| crystal | symmetry | system | theory | remark | surface energy σ [J/m^2] |
|---|---|---|---|---|---|
| calcium metagermanate perovskite | Pnma | (001) surface plane, slab thickness = 5.3 Å | vdW-DF | doubtful: it includes the strain energy of another functional's geometry | 0.95 |